Calculated properties

| crystal | space group | system | functional | result |
|---|---|---|---|---|
| Mn₃Cd₂MgTe₆ | P4/mmm | - | PBEsol | enthalpy of formation -0.14 eV/atom |
| MoSiC₂ | P3m1 | +1.5% (112̄0) biaxial strain | PBEsol | εzz (z normal to the (112̄0) plane) -1.194 % |
| WGa₃Al₃O₁₂ | R3 | external pressure of 9 GPa | PBEsol | relative change in volume ΔV/V0 -3.725 % |
| Ge₄S₇Se | R3m | - | PBEsol | mean atomic volume 19.5 A^3/atom |